Calculated properties

formula  symmetry  theory  transverse speed of sound in a polycrystal [km/s]  elastic Debye temperature [K]
ordered Ta0.5Nb0.5N  Pc, No. 7  r²SCAN  4.714  700.6
Eu3Zn6AsP5  P31m  MACE-MPA-0 (machine-learned potential)  2.453  298.4
O3SYb4  Pm-3m, No. 221  MACE-MPA-0 (machine-learned potential)  2.153  285.3
Si4SnGe3  P-43m  PET-OMat-S (machine-learned potential)  3.393  390.7
ordered InSe0.25S0.75  Pm, No. 6  PET-MAD-S 1.6+D3(BJ) (machine-learned potential)  1.985  225.6
CdHg2ZnS4  Amm2  SevenNet-l3i5 (machine-learned potential)  1.647  188.7
ordered CdTe0.5Se0.5  P-4m2, No. 115  bond-order (force field)  1.792  190.8
YLuSiGeO7  P1  SevenNet-l3i5 (machine-learned potential)  3.192  446.3
AlC2Fe6In  Fm-3m, No. 225  SevenNet-l3i5 (machine-learned potential)  3.055  460.1
Cd3MgO5Zn  Cm, No. 8  SevenNet-0 (machine-learned potential)  2.164  294.9
HfS16Sn4Zr3  P2/m, No. 10  PET-MAD-S 1.6+D3(BJ) (machine-learned potential)  2.524  292.2
NP3W2  Cm, No. 8  GGA-PBEsol  3.186  436.2
Al2GaNb12Sn  Fm-3, No. 202  PET-MAD-S 1.6 (machine-learned potential)  2.508  320.7
CoGe2Ni2Si4  Imm2, No. 44  MACE-MPA-0 (machine-learned potential)  2.913  404.1
K3Zn2HgSb3  R32  PET-OMat-S (machine-learned potential)  1.787  182.0
ordered Zr0.5Ti0.5Li  Imma, No. 74  PET-OMat-S (machine-learned potential)  2.269  275.6